Calculated properties

## Rb2LiPO4 (space group Cmc21)
r2SCAN results
m_e*: 0.47 m₀